Simulation summary

At the r²SCAN+rVV10 level, a free-standing (112) slab of tetragonal (P42/nmc) HfO2 with 8 cation layers (1 adsorbed H2O per face per 36 Å² surface unit cell, indices based on a 3.6 × 3.6 × 5.2 Å unit cell) (remark: not checked against measurements; it may have no barrier to the lower form; sensitive to the arrangement of H; only metastable) shows a cation layer 7–8 spacing change vs. bulk (layer 1 on the higher-E_vac side) of -8.3 %.
At the r²SCAN molecular dynamics level, one impact of a neutral 25 eV Cl atom on clean Ru(0001) surface (normal incidence, aimed 0.1 Å from the topmost Ru atom, impact parameters 0.10 Å to top-layer Ru and 1.48 Å to Ru lying 2.0 Å below the top, slab temperature 0 K, depth measured from the topmost host atom (negative above it)) (remark: one trajectory, not a mean) shows a distance of the incident particle from the nearest target atom 0.7 fs into the simulation of 3.41 Å, a distance of the incident particle from the nearest target atom 5.9 fs into the simulation of 2.78 Å, a distance of the incident particle from the nearest target atom 11 fs into the simulation of 2.15 Å, a distance of the incident particle from the nearest target atom 16.4 fs into the simulation of 1.54 Å, a distance of the incident particle from the nearest target atom 19.6 fs into the simulation of 1.39 Å and a distance of the incident particle from the nearest target atom 29.2 fs into the simulation of 2.29 Å.
At the RPBE//r²SCAN+rVV10 level, the reaction C2H2(g) → C2H2* (addition to dangling bonds; one C atom bonds to each site) at an atom of a step's edge and a top atom bonded to it (bare C and bare Si) on bilayer-stepped 4H-SiC(0001), otherwise H-saturated (surface cell area 2.62 nm²) (remark: r2SCAN+rVV10 missed its lab check on barriers) shows an Ea from the adsorbed state of 0.07 eV, an apparent activation energy (TS relative to the separated reactants) of 0.03 eV and a reverse barrier height Eb,rev of 2.31 eV.
According to PBE0-D3(BJ)//ωB97X-D3(BJ), gaseous CuCp(thf) (name: (cyclopentadienyl)(tetrahydrofuran)copper) (remark: not checked against measurements; the double hybrid and the other functionals disagree) has a first adiabatic ionization energy of 6.37 eV.
According to r²SCAN+rVV10, sodium on the boron site in freestanding monolayer h-BN has a charge state with the lowest formation energy at midgap EF of 0.00 e.
At the r²SCAN level, O at an interstitial site (O(i)) in tungsten carbide (P-6m2, no. 187) (O at its preferred site, with 3 W and 6 C in its coordination shell) shows a QTAIM atomic charge q(O) of -1.09 e and an O Bader volume of 6.7 Å3.
At the PBE0-D3(BJ)//ωB97X-D3(BJ) level, an intermediate of the gas-phase ligand exchange AlCl3 + AlH(CH3)2 → AlHCl2 + Al(CH3)2Cl (singlet, with both the old and the new bonds) (remark: not checked against measurements) shows a ΔH(298 K) relative to separated reactants of -155.1 kJ mol⁻¹.
At the r²SCAN+rVV10//rev-vdW-DF2 level, the reaction Rh(C2H4)2(Cp)* → Rh(cyclo[CCHCHCHCH])(C2H4)2* + H* on Rh(211) precovered with 15.7 H per nm² (1.78 nm² surface supercell) (remark: the same calculation in rev-vdW-DF2 missed its lab check on clean surfaces' barriers; the slab's lower magnetic state isn't used) shows a forward activation barrier from the adsorbed reactant of 0.43 eV.
According to r²SCAN+rVV10, an In adatom on suspended graphene with a V4 vacancy (a C atom plus its three nearest neighbours) (remark: this method missed its lab check) has a depth of the deepest binding site below the free-atom energy (positive if bound) of 2.41 eV, an E_f at the lowest-energy site (μ_In = bulk In) of 0.24 eV and an energy change from an adatom on the pristine sheet to the most stable site of -1.47 eV.
At the rev-vdW-DF2 level, an ordered monolayer of the alkyne C10H18 (Ge-H* + R-C≡CH → Ge-CH=CHR*, R = octyl) on H-passivated Ge(100)-2×1 surface with H–Ge–Ge–H dimers (3.13 molecules per square nanometre, with 1 in the computational cell) (remark: this kind of calculation missed its lab check; such changes were mostly too negative) shows a change in work function after coating, taken as the vacuum-level step with band bending neglected of -0.77 eV.
According to rev-vdW-DF2//r²SCAN+rVV10, the reaction [C2F3O2]* + HfCl4 → Cl* + [C2F3O2]HfCl3* at a full inhibitor layer of CF3COOH (bound by CF3COOH → C2O2F3* + ½ H2; 6.1 per nm²), less one molecule per cell, on clean Cu(111) surface (1.48 nm² surface unit cell) (remark: not checked against measurements) has a reaction energy to the adsorbed products, relative to the separated reactants of -0.88 eV.
According to harmonic transition-state theory on r²SCAN+rVV10//rev-vdW-DF2, the elementary step NH* + O* → OH* + N* on NiAl(110) with mixed Al/Ni termination (remark: the same calculation in rev-vdW-DF2 missed its lab check on barriers) has a base-10 logarithm of the per-site forward rate constant in s⁻¹ at 200 °C and unit coverages of -5.0, a base-10 logarithm of the per-site forward rate constant in s⁻¹ at 300 °C and unit coverages of -1.8, a base-10 logarithm of the per-site forward rate constant in s⁻¹ at 400 °C and unit coverages of 0.4 and a log10 of the site-normalized backward rate constant in s⁻¹ at unit coverages, 300 °C of 4.1.
At the PBE0-D3(BJ)/SMD//B3LYP-D4 with no outer waters level, the aqueous conversion of [WO2(OH)2(H2O)2] and C2H6O2 into [WO2(C2H5O2)(OH)(H2O)] with elimination of 2 H2O (ligand, in any protonation state: ethylene glycol) (remark: not checked against measurements, and ωB97M-V/SMD's mean absolute error on binding constants is 8.1 log units) shows a log10(Keq) at T = 25 °C of 3.3.
At the r²SCAN+rVV10 level, the reaction Al(CH3)2* + F* + CH4(g) → Al(CH3)3* + HF(g) at a top Al atom (originally bonded to 2 O and 2 F) on amorphous Al2O3 with 7.2 F per nm² (1.11 nm² cell) (remark: not checked against measurements; a state may be metastable; one patch of a glass that a learned potential made; the surface is metastable, as it has a lower form) shows a reaction energy ΔE for taking up the ligand of 3.37 eV.
According to B3LYP-D4/C-PCM with no outer waters, [Co(CH2N5)(H2O)5]+ (solvent: water) (octahedral, quartet, ligand bound by 1 ring N; ligand, in any protonation state: 5-aminotetrazolate) has a harmonic wavenumber of the highest-frequency mode of 3829 cm-1.
At the rev-vdW-DF2//r²SCAN+rVV10 level, the reaction O-[C3H9Si]* + MoO2Cl2 → O-MoO2Cl* + [C3H9Si]Cl at a full inhibitor layer of (diethylamino)trimethylsilane (bound by SiMe3(NEt2) + H* → SiC3H9* + C4H11N; 2.8 per nm²), less one molecule per cell, on amorphous SiO2 surface bearing 4.1 OH groups per nm² (1.45 nm² surface unit cell) (remark: not checked against measurements; one patch of a glass that a learned potential made; the slab has a lower form) shows an apparent barrier (transition state vs. separated reactants) of 1.13 eV, an activation barrier relative to the adsorbed state of 1.54 eV, a reaction energy to the adsorbed products, relative to the separated reactants of -0.19 eV and a reaction energy from the separated reactants to the separated products of 0.34 eV.
According to binary-encounter-Bethe (BEB) theory on Hartree-Fock orbitals with an ωB97M-V threshold, gaseous GaMe(nBu) (name: butyl(methyl)gallium) (remark: not checked against measurements) has a Maxwellian-averaged ionization rate coefficient at an electron temperature of 2 eV of 9.2e-16 m³/s, a Maxwellian-averaged ionization rate coefficient at an electron temperature of 3 eV of 5e-15 m³/s, a Maxwellian-averaged ionization rate coefficient at an electron temperature of 5 eV of 2.6e-14 m³/s and a Maxwellian-averaged ionization rate coefficient at an electron temperature of 10 eV of 1.2e-13 m³/s.
At the transition-state theory on optB88-vdW//r²SCAN+rVV10 level, the reaction RuO4 → RuO3* + O* at a full inhibitor layer of butanethiol (bound by BuSH → C4H9S* + ½ H2; 5.6 per nm²) on clean (100)-oriented TiN surface (1.78 nm² supercell, gas pressure 10 Pa) (remark: not checked against measurements; a surface atom is drawn up, over an unknown barrier; from a constrained structure, not a true saddle; other bonds change too; the inhibitors move aside, over an unknown barrier; the reference layer relaxed to a lower form; the top may be a constrained point on the way into the layer; with estimated vibrations) shows a lg(r_net / s⁻¹) per site, competing pathways excluded, T = 150 °C of -11.1, a lg(r_net / s⁻¹) per site, competing pathways excluded, T = 250 °C of -8.8 and a lg(r_net / s⁻¹) per site, competing pathways excluded, T = 350 °C of -7.3.
At the RPBE//rev-vdW-DF2 level, the reaction HCHO* → HCO* + H* on Ir(111) precovered with 1.9 (MeCp) per nm² (1.61 nm² cell) (remark: not checked against measurements) shows an energy change of the surface reaction, each species adsorbed on its own of -0.57 eV.
At the HSE06-D3(BJ)//r²SCAN+rVV10 level, the reaction [C4H12NSi]H* + MoCl5 → [C4H12NSi]MoCl4* + HCl at a full inhibitor layer of bis(dimethylamino)dimethylsilane (bound by SiMe2(NMe2)2 + 2 H* → SiC4H13N* + C2H7N; 2.0 per nm²), less one molecule per cell, on amorphous WO3 with 4.1 OH/nm² (model of the native oxide on W) (1.46 nm² surface unit cell) (remark: not checked against measurements; from a constrained structure, not a true saddle; one patch of a glass that a learned potential made) shows an apparent barrier (transition state vs. separated reactants) of 1.55 eV and an activation barrier relative to the adsorbed state of 3.41 eV.
At the PBEsol level, off-center F on Ti's site in Al3Ti (I4/mmm) (D022 structure) (remark: not checked against measurements) shows an E_f − E_f,min for F sites, Al-rich limit bounded by zero native defect formation energy of 0.00 eV, an E_f − E_f,min for F sites, Ti-rich limit bounded by zero native defect formation energy of 0.79 eV and a ΔEf relative to the most stable F site (midpoint chemical potentials) of 0.00 eV.
At the r²SCAN level, a B substitutional complexed with O at an interstitial site (B(Si)–O(i)) in c-silicon (charge -1, C1 but nearly Cs symmetry, local vibrational mode: the 5th highest of 5) shows a proportion of the vibrational mode's kinetic energy localised on the boron of the defect of 0.78, a squared amplitude of the normalised mass-weighted eigenvector on a Si atom 2.09 Å from the defect B, larger of 2 such values of 0.09, a lower of the kinetic energy distribution (KED) fractions for the 2 silicon atoms 2.09 Å from the defect's boron of 0.09 and a vibration angle of the defect's B atom from a ⟨110⟩ direction of 1 °.
According to ωB97X-D3(BJ), gaseous SiMe3(SMe) (name: (methanethiolato)trimethylsilane) has a Hirshfeld atomic charge of Si of 0.35 e, a Hirshfeld charge on each CH3 ligand of -0.07 e and a Hirshfeld charge on the methanethiolato ligand of -0.11 e.
At the r²SCAN+rVV10 level, Ti-substituted Hf0.5Zr0.5O2 with the tetragonal P42/nmc structure and an Ti cation fraction of 6.25% (-3% biaxial strain relative to the polar phase's (111) plane, lowest-energy orientation for this phase, one Hf15Zr15Ti2O64 SQS cell) (remark: not checked against measurements; the tetragonal cell is distorted, and is tetragonal only on average) shows a mean high-frequency relative permittivity of 4.88.